Computed values

[r2SCAN-D4//ωB97X-D3(BJ)] gaseous SiCl(OH), name: chloro(hydroxo)silicon (remark: not checked against measurements): vertical ionization energy = 9.83 eV, adiabatic ionisation potential (AIP) = 9.13 eV, EA_vert = 0.32 eV, adiabatic electron affinity EA_ad = 0.59 eV, vertical detachment energy of the anion = 0.83 eV
[ωB97M-V//ωB97X-D3(BJ)] gaseous Ir(MeCp), name: (methylcyclopentadienyl)iridium (remark: not checked against measurements): vertical ionization energy = 6.32 eV, adiabatic ionisation potential (AIP) = 6.18 eV, EA_vert = 0.92 eV, adiabatic electron affinity EA_ad = 1.07 eV, vertical detachment energy of the anion = 1.08 eV
[B2GP-PLYP-D3(BJ)//ωB97X-D3(BJ)] gaseous GaH(OH), name: hydrido(hydroxo)gallium (remark: not checked against measurements): vertical ionization energy = 8.26 eV, adiabatic ionisation potential (AIP) = 7.23 eV, EA_vert = 0.94 eV, adiabatic electron affinity EA_ad = 1.33 eV, vertical detachment energy of the anion = 1.81 eV
[CCSD(T)//ωB97X-D3(BJ)] gaseous SbMe2(NCO), name: (isocyanato)dimethylantimony (remark: not checked against measurements): vertical ionization energy = 9.04 eV, adiabatic ionisation potential (AIP) = 8.61 eV, adiabatic electron affinity EA_ad = 0.54 eV, vertical detachment energy of the anion = 2.08 eV
[PBE0-D3(BJ)//ωB97X-D3(BJ)] gaseous GeH3(tBu), name: (tert-butyl)germane (remark: not checked against measurements): vertical ionization energy = 9.53 eV, adiabatic ionisation potential (AIP) = 8.54 eV
[PBE0-D3(BJ)//ωB97X-D3(BJ)] gaseous CHFBrI, name: bromofluoroiodomethane: vertical ionization energy = 9.69 eV
[PBE0-D3(BJ)//ωB97X-D3(BJ)] gaseous C5F12, name: perfluoropentane: vertical ionization energy = 12.22 eV, adiabatic ionisation potential (AIP) = 11.46 eV
[ωB97M-V//ωB97X-D3(BJ)] gaseous SI, name: sulfur monoiodide (remark: not checked against measurements): vertical ionization energy = 9.12 eV, EA_vert = 2.45 eV, adiabatic electron affinity EA_ad = 2.55 eV, vertical detachment energy of the anion = 2.60 eV
[ωB97M-V//ωB97X-D3(BJ)] gaseous Ti(NMe2)2, name: bis(dimethylamido)titanium (remark: not checked against measurements): vertical ionization energy = 5.80 eV, adiabatic ionisation potential (AIP) = 5.70 eV, adiabatic electron affinity EA_ad = 0.40 eV, vertical detachment energy of the anion = 0.39 eV
[ωB97M-V//ωB97X-D3(BJ)] gaseous CF3NF2, name: pentafluoromethylamine: vertical ionization energy = 12.53 eV, adiabatic ionisation potential (AIP) = 11.25 eV
[B2GP-PLYP-D3(BJ)//ωB97X-D3(BJ)] gaseous MoCl3(OMe), name: trichloro(methoxo)molybdenum (remark: not checked against measurements): vertical ionization energy = 8.11 eV, adiabatic ionisation potential (AIP) = 7.84 eV, EA_vert = 1.26 eV, adiabatic electron affinity EA_ad = 2.24 eV, vertical detachment energy of the anion = 3.08 eV
[r2SCAN-D4//ωB97X-D3(BJ)] gaseous Pd(allyl)(NH2), name: (allyl)(amido)palladium (remark: not checked against measurements): vertical ionization energy = 7.85 eV, adiabatic ionisation potential (AIP) = 7.39 eV, EA_vert = 0.14 eV, adiabatic electron affinity EA_ad = 0.59 eV, vertical detachment energy of the anion = 0.95 eV
[PBE0-D3(BJ)//ωB97X-D3(BJ)] gaseous GaMe2Ph, name: dimethyl(phenyl)gallium (remark: not checked against measurements): vertical ionization energy = 8.92 eV, adiabatic ionisation potential (AIP) = 8.30 eV, adiabatic electron affinity EA_ad = 0.13 eV, vertical detachment energy of the anion = 0.88 eV
[CCSD(T)//ωB97X-D3(BJ)] gaseous Ga(NHMe), name: (methylamido)gallium: vertical ionization energy = 8.58 eV
[CCSD(T)//ωB97X-D3(BJ)] gaseous Ge(NMe2), name: (dimethylamido)germanium (remark: not checked against measurements): vertical ionization energy = 6.51 eV, adiabatic ionisation potential (AIP) = 6.44 eV, EA_vert = 0.11 eV
[CCSD(T)//ωB97X-D3(BJ)] gaseous Al(OAc)2, name: bis(acetato)aluminium (remark: not checked against measurements): vertical ionization energy = 7.05 eV, adiabatic ionisation potential (AIP) = 5.45 eV, EA_vert = 0.36 eV, adiabatic electron affinity (anion optimises to a rearranged structure) = 1.25 eV, VDE of the rearranged anion = 2.96 eV
[PBE0-D3(BJ)//ωB97X-D3(BJ)] gaseous IrMeF, name: fluoro(methyl)iridium (remark: not checked against measurements; a ground state's spin is unsure): vertical ionization energy = 9.04 eV, IE_ad (rearranged cation structure) = 8.59 eV, EA_vert = 1.55 eV, VDE of the rearranged anion = 2.41 eV
[r2SCAN-D4//ωB97X-D3(BJ)] gaseous Rh(O)H, name: hydridooxorhodium (remark: not checked against measurements): vertical ionization energy = 9.17 eV, adiabatic ionisation potential (AIP) = 9.03 eV, EA_vert = 1.64 eV
[r2SCAN-D4//ωB97X-D3(BJ)] gaseous MoCl4(OMe), name: tetrachloro(methoxo)molybdenum (remark: not checked against measurements): vertical ionization energy = 8.46 eV, adiabatic ionisation potential (AIP) = 8.23 eV, EA_vert = 2.81 eV, adiabatic electron affinity EA_ad = 3.37 eV, vertical detachment energy of the anion = 3.53 eV
[PBE0-D3(BJ)//ωB97X-D3(BJ)] gaseous SiF4(NH3), name: amminetetrafluorosilicon (remark: not checked against measurements): vertical ionization energy = 12.68 eV, adiabatic ionisation energy (cation relaxes to weakly associated fragments) = 10.00 eV
[ωB97M-V//ωB97X-D3(BJ)] gaseous WCl5(OMe2), name: pentachloro(dimethyl ether)tungsten (remark: not checked against measurements; far from the other functionals): vertical ionization energy = 8.47 eV, adiabatic ionisation potential (AIP) = 8.27 eV, adiabatic electron affinity EA_ad = 3.38 eV, vertical detachment energy of the anion = 3.59 eV
[ωB97M-V//ωB97X-D3(BJ)] gaseous WOCl4(C2H4), name: tetrachloro(ethylene)oxotungsten (remark: not checked against measurements): vertical ionization energy = 10.65 eV, IE_ad (rearranged cation structure) = 9.44 eV, EA_vert = 3.45 eV, adiabatic electron affinity EA_ad = 3.75 eV, vertical detachment energy of the anion = 3.95 eV
[r2SCAN-D4//ωB97X-D3(BJ)] gaseous NCl, name: nitrogen monochloride (remark: not checked against measurements): vertical ionization energy = 11.22 eV, adiabatic ionisation potential (AIP) = 11.03 eV, EA_vert = 0.36 eV
[CCSD(T)//ωB97X-D3(BJ)] gaseous TiF(OH)2, name: fluorodihydroxotitanium (remark: not checked against measurements; a large triples correction): vertical ionization energy = 8.25 eV
[CCSD(T)//ωB97X-D3(BJ)] gaseous B(tBu)Cl2, name: (tert-butyl)dichloroborane: vertical ionization energy = 10.72 eV, adiabatic ionisation potential (AIP) = 9.77 eV
[B2GP-PLYP-D3(BJ)//ωB97X-D3(BJ)] gaseous LiCl, name: lithium chloride (remark: not checked against measurements): vertical ionization energy = 9.91 eV, adiabatic ionisation potential (AIP) = 9.62 eV, EA_vert = 0.54 eV, vertical detachment energy of the anion = 0.62 eV
[r2SCAN-D4//ωB97X-D3(BJ)] gaseous SiMe(OMe)3, name: trimethoxy(methyl)silane (remark: not checked against measurements): vertical ionization energy = 9.39 eV, adiabatic ionisation potential (AIP) = 8.94 eV
[ωB97M-V//ωB97X-D3(BJ)] gaseous Co(CO)4, name: tetracarbonylcobalt: vertical ionization energy = 7.90 eV
[ωB97M-V//ωB97X-D3(BJ)] gaseous Si(CF3)Cl3, name: trichloro(trifluoromethyl)silane (remark: not checked against measurements): vertical ionization energy = 12.01 eV, adiabatic ionisation potential (AIP) = 10.84 eV, vertical detachment energy of the anion = 2.90 eV
[PBE0-D3(BJ)//ωB97X-D3(BJ)] gaseous Ga(MeCp), name: (methylcyclopentadienyl)gallium (remark: not checked against measurements): vertical ionization energy = 8.39 eV, adiabatic ionisation potential (AIP) = 7.77 eV
[PBE0-D3(BJ)//ωB97X-D3(BJ)] gaseous PMe, name: methylphosphorus (remark: not checked against measurements): vertical ionization energy = 9.10 eV, adiabatic ionisation potential (AIP) = 8.90 eV, EA_vert = 0.47 eV, adiabatic electron affinity EA_ad = 0.54 eV, vertical detachment energy of the anion = 0.55 eV
[ωB97M-V//ωB97X-D3(BJ)] gaseous P(vinyl), name: vinylphosphorus (remark: not checked against measurements): vertical ionization energy = 9.39 eV, IE_ad (rearranged cation structure) = 8.72 eV, adiabatic electron affinity (anion optimises to a rearranged structure) = 0.68 eV, VDE of the rearranged anion = 1.10 eV